According to DFT-LDA, MnO₄V (Cmcm, no. 63) has a total magnetic moment per atom of 0.34 Bohr magnetons per atom.